Simulation summary

Crystal, Space group, System, Method, Result, experiment
BaRh2B2, I4/mmm, -, r²SCAN, crystal density 6.93 g/cm^3; signed distance to the hull of all other phases (positive above) -62 meV per atom; cohesion energy 5.64 eV/atom; electronic DOS g(EF) 0.22 per eV per atom, -
MgRhBe, No. 62, -, GGA-PBE, crystal density 5.50 g/cm^3; cohesion energy 4.05 eV/atom; electronic DOS g(EF) 0.35 per eV per atom, -
HfPt₅As, No. 123, -, r²SCAN, crystal density 17.62 g/cm^3; signed distance to the hull of all other phases (positive above) 30 meV per atom; cohesion energy 6.15 eV/atom; electronic DOS g(EF) 0.37 per eV per atom, -
NaRh₂O₃(OH), No. 11, -, r²SCAN, crystal density 6.10 g/cm^3; signed distance to the hull of all other phases (positive above) 25 meV per atom; cohesion energy 4.37 eV/atom, -
Nb₂Ru₃AlAs, No. 160, no spin, r²SCAN, crystal density 8.82 g/cm^3; cohesion energy 6.02 eV/atom, -
MnVI₆, No. 43, -, r2SCAN+rVV10, crystal density 5.19 g/cm^3; signed distance to the hull of all other phases (positive above) 22 meV per atom; cohesion energy 2.77 eV/atom; electronic DOS g(EF) 0.47 per eV per atom, -
Rb₂Mo₈O₂₅, No. 12, -, r2SCAN+rVV10, crystal density 4.26 g/cm^3; cohesion energy 5.57 eV/atom, -
KCuHg(CN)3, R-3m, -, r2SCAN+rVV10, crystal density 3.96 g/cm^3; signed distance to the hull of all other phases (positive above) 315 meV per atom; cohesion energy 4.69 eV/atom, -
K2MoO4, P-3m1, -, r²SCAN, crystal density 3.00 g/cm^3; signed distance to the hull of all other phases (positive above) 31 meV per atom; cohesion energy 4.92 eV/atom, "K2MoO4 (monoclinic, C2/m): density 3.105 g/cm³ (X-ray powder diffraction)"
CsTaO3, R3m, -, r²SCAN, crystal density 8.14 g/cm^3; signed distance to the hull of all other phases (positive above) 204 meV per atom; cohesion energy 6.08 eV/atom, -
Na2TiS3, C2/m, -, r2SCAN+rVV10, crystal density 2.74 g/cm^3; signed distance to the hull of all other phases (positive above) -45 meV per atom; cohesion energy 4.25 eV/atom, -
tetragonal Mn₃Ge, No. 139, -, r²SCAN, crystal density 7.68 g/cm^3; signed distance to the hull of all other phases (positive above) -9 meV per atom; cohesion energy 3.55 eV/atom; electronic DOS g(EF) 0.48 per eV per atom, -
KVOF₃, No. 36, -, r²SCAN, crystal density 3.08 g/cm^3; signed distance to the hull of all other phases (positive above) 20 meV per atom; cohesion energy 4.90 eV/atom, -
paraelectric BaAl₂O₄, -, -, r²SCAN, crystal density 4.06 g/cm^3; signed distance to the hull of all other phases (positive above) -20 meV per atom; cohesion energy 6.26 eV/atom, BaAl2O4 (P63): density 3.99 g/cm³
NaLi₂TaTe₄, No. 111, -, r2SCAN+rVV10, crystal density 3.79 g/cm^3; signed distance to the hull of all other phases (positive above) 104 meV per atom; cohesion energy 3.54 eV/atom, -
Fe₃Co₄Si, No. 229, -, GGA-PBE, crystal density 7.92 g/cm^3; signed distance to the hull of all other phases (positive above) 20 meV per atom; cohesion energy 5.11 eV/atom; electronic DOS g(EF) 0.70 per eV per atom, -
TlIn(CN₂)₂, No. 122, -, r2SCAN+rVV10, crystal density 4.90 g/cm^3; signed distance to the hull of all other phases (positive above) 109 meV per atom; cohesion energy 4.90 eV/atom, -
NaCl-type SmBi, -, -, r2SCAN+rVV10, crystal density 9.12 g/cm^3; signed distance to the hull of all other phases (positive above) -250 meV per atom; electronic DOS g(EF) 0.12 per eV per atom, -
Ba₃Ta₃O₆(BO₃)₂, No. 189, -, r²SCAN, crystal density 7.09 g/cm^3; signed distance to the hull of all other phases (positive above) 142 meV per atom; cohesion energy 6.77 eV/atom; electronic DOS g(EF) 0.30 per eV per atom, -
Na₂Co₃S₆, No. 162, -, GGA-PBE, crystal density 3.54 g/cm^3; signed distance to the hull of all other phases (positive above) 7 meV per atom; cohesion energy 3.84 eV/atom; electronic DOS g(EF) 0.91 per eV per atom, -
FeCoBeP, P4/nmm, -, GGA-PBE, crystal density 6.92 g/cm^3; cohesion energy 4.75 eV/atom; electronic DOS g(EF) 0.28 per eV per atom, -
tetragonal KCrF₃, -, -, r2SCAN+U, crystal density 3.35 g/cm^3, -
Ti2SeBr4, Imm2, -, r2SCAN+U+rVV10, crystal density 4.47 g/cm^3; signed distance to the hull of all other phases (positive above) 136 meV per atom, -
Ta2BAs2, P-3m1, -, r2SCAN+rVV10, crystal density 10.11 g/cm^3; cohesion energy 6.23 eV/atom; electronic DOS g(EF) 0.432 per eV per atom, -